Simulation summary

crystal & space group & system & functional & remark & result \\
\hline
BaMgGe & Cmcm & - & HSE & - & computed band gap 0.3 eV \\
SrAg2AlSe4 & I222 & (001) surface plane, thickness t = 7.8 Å & r²SCAN & - & mean distance to the nearest neighbour 2.544 Å; distance between the film's outermost nuclei 6.570 Å; shortest distance between two atoms 2.383 Å \\
Ta2VMo3 & P4/mmm & (101) surface plane, thickness t = 9.0 Å & BEEF-vdW & - & work function 4.0 eV \\
Np2NSb & R-3m & - & GGA-PBEsol & - & lattice constant a 3.333 Å; lattice constant c 23.88 Å \\
Ir2Ni5Ga & Fmmm & (110) surface plane, thickness t = 6.3 Å & HSE & doubtful & work function 4.6 eV \\
Zr2IrPtCu2Al2 & P-4m2 & - & GGA-PBEsol & - & density of states within about 0.4 eV of the Fermi level 0.493 states/eV per atom \\
Zr10AlSnSb4 & C2 & neutral native antimony interstitial (Sb_i), supercell size: 32 atoms, reference: pure elements & HSE & doubtful: it includes the strain energy of another functional's geometry & formation energy 2.9 eV \\
BaSrIr2O6 & P3m1 & - & LDA & - & density of states within about 0.4 eV of the Fermi level 0.447 states/eV per atom \\
Zr2TaSi2 & P4/mbm & (100) surface plane, thickness t = 13.7 Å & HSE & - & density of states within about 0.2 eV of the Fermi level 0.552 states/eV per atom \\
SrBiO3 & R3 & neutral interstitial lithium (Li_i), 30-atom host supercell & DD-r2SCANH & doubtful & computed widest gap near the Fermi level 1.850 eV \\
MgCd4SeTe4 & Cm & (010) surface plane, thickness t = 9.1 Å & HSE & - & computed smallest direct gap 2.384 eV \\
GdScGe & I4/mmm & (100) surface, 4.2 Å film & GGA-PBEsol & - & work function 3.1 eV \\
bismuth oxysulphide & Pnnm & (001) surface plane, thickness t = 5.7 Å & HSE & - & computed smallest direct gap 0.983 eV \\
ZrCoGe & Pnma & (100) surface, 13.0 Å film & HSEsol & - & computed band gap 0.0 eV \\
Al4SeS5 & Cm & - & HSE06+D3(BJ) & - & volume 19 Å³ per atom \\
AcTlSe2 & R-3m & - & sX-LDA & - & computed band gap 2.2 eV \\
δ-chromium metal & - & substitutional copper (Cu_Cr) (12-fold site), on 1 of 32 sublattice sites & HSE & - & substitution energy 1.2 eV \\
CoCuO3 & R-3 & cobalt-site iron (Fe_Co), on 1 of 8 sublattice sites & r²SCAN & doubtful: the cells may be in different spin or electronic states, so their differences needn't come from the stated change & net spin moment of the cell 17 μB \\
Sc2SbAsO6 & Pm & - & HSE12s & - & computed band gap 5.1 eV \\
MgCd2Se3 & Imm2 & (010) surface plane, thickness t = 6.4 Å & PBEsol+D3(BJ) & - & electron affinity 4.1 eV \\
Sr2Zn2P3 & P-1 & - & mBEEF & - & computed widest gap near the Fermi level 0.704 eV; computed gap between filled and empty levels 0.704 eV \\
RhNiCuZn & F-43m & (110) surface plane, thickness t = 4.1 Å & vdW-DF-cx & - & density of states within about 0.2 eV of the Fermi level 1.504 states/eV per atom \\
Nb3WMo2 & Cm & (010) surface plane, thickness t = 4.8 Å & BEEF-vdW & doubtful: it includes the strain energy of another functional's geometry & surface energy 3.1 J/m² \\
La4GaSn3 & Pmm2 & Pb substituting for Sn (site 2 of 3), 1 in 12 & TM & doubtful: it includes the strain energy of another functional's geometry & substitution energy 0.6 eV \\